Computed values

Crystal	System	Functional	Remark	I<sub>IR</sub> per cell (E ⊥ surface) [km/mol]
α-cristobalite SiO2(101) with 4.9 single silanols per nm²	band of the bend of OH bonded to Si (mixed with the antisymmetric Si-O stretch of O bonded to two Si; the higher in wavenumber of 2 such; one mode per cell) at the reacting site after the step O-SiMe3* + SiH(NMe2)3 → O-SiH(NMe2)2* + SiMe3(NMe2) (earlier: SiMe3(NMe2) binds at O-H and loses NMe2 as HNMe2), 1.6 nm² cell	r2SCAN+rVV10	not checked against measurements; the product may have lower forms	2.0
Si(100)-(2×1) with the dangling bond of each dimer atom saturated by H	band of the bend of CH bonded to two C (the 7th highest in wavenumber of 7 such; one mode per cell) at the reacting site after the step Si-H* + CoCp2 → Si-C5H5* + CoH(C5H5), 1.2 nm² surface cell	r2SCAN+rVV10	not checked against measurements; the product may have lower forms	1.3